| formula | symmetry | system | method | remark | ¹³⁹La Fermi contact hyperfine coupling [MHz] | anisotropic HF constant b of ¹³⁹La (defined by A∥ = a + 2b) [MHz] |
|---|---|---|---|---|---|---|
| hexagonal La2O3 | P-3m1 | Ge on La's site next to Y on La's site, charge 0, spin 1/2, about Cs symmetry, nucleus: La with 7 O at 2.37 to 2.83 Å, 3.87 Å from the atom with the most spin, mean of 2 alike | HSE06 | this charge is never the stable one; the isotropic part lacks core polarization | 7.69 | 1.14 |